DFT results

Within DFT (PBE), a neutral Ti vacancy defect ($\mathrm{Vac_{Ti}}$) in C2 Hf1 Ti1 [R$\bar{3}$m] (28-atom cell, from the pure elements) is found to have a ΔE$_f$ of 8.87 eV.
Within DFT (PBEsol), a neutral In antisite on the Al site ($\mathrm{In_{Al}}$) in Al3 In1 P4 [P$\bar{4}$3m] (32-atom cell, from the pure elements) is found to have a ΔE$_f$ of 0.79 eV.
A neutral N vacancy defect ($\mathrm{Vac_{N}}$) (site 7 of 8) in Ge5 N8 Sn1 [Pm] (28-atom cell, from the pure elements) was studied in DFT (PBE) (remark: doubtful: it includes the strain energy of another functional's geometry), where its ΔE$_f$ equals 1.89 eV.
A neutral Cs vacancy defect ($\mathrm{Vac_{Cs}}$) in Ag1 Al1 Cl6 Cs2 [Fm$\bar{3}$m] (40-atom cell, from the pure elements) was studied in PBE+D3(BJ) (remark: doubtful: it includes the strain energy of another functional's geometry), where its ΔE$_f$ equals 5.40 eV.